Simulation summary

r²SCAN gives Ag2BaSiS3Se [P1] a maximum distance from Se to its first-shell neighbors of 2.894 Å.
HSE gives Pb3SeTe2 [Immm] (-1% biaxial strain in the (001) plane) a maximum distance from Se to its first-shell neighbors of 3.178 Å and an out-of-plane strain normal to (001) of 0.666 %.
r²SCAN predicts that ZnHg2SeTe2 [Imm2] (at 6 GPa) has a maximum distance from Se to its first-shell neighbors of 2.612 Å and a volume strain εV of -9.648 %.
HSE gives Ga2InAlS4Se2 [P1] (+2.4% uniaxial strain along [010]) a maximum distance from Se to its first-shell neighbors of 2.504 Å and an average transverse strain of -0.471 %.
HSE predicts that YHOSe [P2_1/m] (-4.5% biaxial strain in the (001) plane) has a maximum distance from Se to its first-shell neighbors of 3.049 Å and an out-of-plane strain normal to (001) of 4.169 %.
HSE gives Zn4CdSe4Te [Imm2] a maximum distance from Se to its first-shell neighbors of 2.642 Å.
HSE predicts that KSeO2F [P2_1/m] (-0.8% uniaxial strain along [100]) has a maximum distance from Se to its first-shell neighbors of 1.634 Å and an average transverse strain of 0.219 %.
r2SCAN+rVV10 gives alpha-GeSe a maximum distance from Se to its first-shell neighbors of 2.561 Å.
r2SCAN+rVV10 gives orthorhombic SnSe [Pnma] (+1.6% uniaxial strain along [100]) a maximum distance from Se to its first-shell neighbors of 2.777 Å and an average transverse strain of -0.327 %.
r2SCAN+D3(BJ) gives PtSnHf2Se8 [P2/m] (-1.2% uniaxial strain along [100]) a maximum distance from Se to its first-shell neighbors of 2.699 Å and an average transverse strain of 0.463 %.
r²SCAN gives AgYCaSrSe4 [P2/m] (+1.6% biaxial strain in the (001) plane) a maximum distance from Se to its first-shell neighbors of 3.102 Å and an out-of-plane strain normal to (001) of -1.460 %.
HSE06+D3 gives InSe [C2/m] (-3% uniaxial strain along [001]) a maximum distance from Se to its first-shell neighbors of 2.670 Å and an average transverse strain of 0.446 %.
r2SCAN+D3(BJ) gives ordered As2Se1.5Te1.5 [Cm] (-2% biaxial strain in the (100) plane) a maximum distance from Se to its first-shell neighbors of 2.930 Å and an out-of-plane strain normal to (100) of 1.736 %.